Q: What does r2SCAN give for ordered ZrGe0.5Si1.5O6 (space group P2)?
A: The total (electronic + ionic) dielectric constant is 6.1.

Q: What does PBE give for KRbMg4As2S2 (space group C222) (remark: doubtful)?
A: The total (electronic + ionic) dielectric constant is 9.7.